Q: What does rigid-ion Morse (force field) give for Zr2SrBaO6 (P4/mmm, no. 123) (-0.75% (001) biaxial strain)?
A: The energy relative to the unstrained cell is 2.302 meV/atom and the mean in-plane stress, positive in tension is -3.436 GPa.

Task: estimate the PET-OMAD-S (machine-learned potential) result for strontium aluminum niobate (Sr2AlNbO6) (P4/mmm, no. 123) (uniaxial [100] strain of +1.5%).
Answer: energy relative to the unstrained cell 2.418 meV/atom and uniaxial stress, positive in tension 4.243 GPa

Task: estimate the r2SCAN+rVV10 result for MoSnS4 (P3m1, no. 156).
Answer: density of states within about 0.2 eV of the Fermi level 0.223 states/eV per atom

Q: What does PET-OMat-S (machine-learned potential) give for a two-dimensional crystal of phosphorus (P) (uniaxially strained by +1.6% along a shortest lattice vector, transverse dimensions unchanged)?
A: The energy relative to the unstrained cell is 2.744 meV/atom and the uniaxial stress, positive in tension is 1.444 N/m.